crystal & symmetry & system & theory & ΔE_ads(CO) at the HSE06-D4 level [eV] \\
\hline
cubic perovskite PaRbO3(100) & - & - & the study of adsorption in HSE06+D4 (starting from r²SCAN's structures) & -0.47 \\
La3B2N5(010) & #14 & - & the study of adsorption in HSE06+D4 (starting from r²SCAN's structures) & -1.47 \\
LiTeBr4(101) & #2 & slab: large & the study of adsorption in HSE06+D4 (starting from r²SCAN+rVV10's structures) & -0.40 \\
Ga3Nb2Hf3(10-10) & #193 & - & the study of adsorption in HSE06+D4 (starting from r²SCAN's structures) & -3.28 \\